Simulation summary

PbMo3 in #223 by PET-OMat-S (machine-learned potential) -> volume 17 Å³/atom
Bi3Hf2Cu in #115, neutral Bi self-interstitial (Bi_{i}), calculated in a cell of 24 atoms by r2SCAN+SOC -> density of states within about 0.4 eV of the Fermi level 0.406 states/eV per atom